{"formula": "monoclinic La6PtSe2S3", "sg": "C2/m, #12", "xc": "HSE", "calculated Eg (with SOC) [eV]": 0.00}
{"formula": "orthorhombic VWCr", "sg": "Cmcm, #63", "xc": "r²SCAN", "calculated Eg (with SOC) [eV]": 0.00}